| Compound | Functional | Shortest interfacial C–Ir bond, adsorbate C to surface Ir [angstrom] | Shortest interfacial O–Ir bond, adsorbate O to surface Ir [angstrom] | Internal C-H bond length of the adsorbate [angstrom] | Longest C-C bond length in the adsorbate [angstrom] | Internal C-O bond length of the adsorbate [angstrom] |
|---|---|---|---|---|---|---|
| CH2CH2CO adsorbed on Ir(100) | rev-vdW-DF2 | 1.98 | 2.15 | 1.10 | 1.55 | 1.26 |